Calculated properties

- NaMn2AuP2 (I4mm, No. 107), transition: Néel: r2SCAN meta-GGA energy of the spin-disordered state relative to the magnetically ordered state 271 meV per spin, local magnetic moment ratio m_disordered/m_ordered 102 %, pressure change ΔP induced by magnetic disorder 1.4 GPa
- LiSrAlSb2 (I-4m2, No. 119): r²SCAN, of the electrons alone, at long wavelengths refractive index anisotropy (Δn) 0.299, refractive index 3.425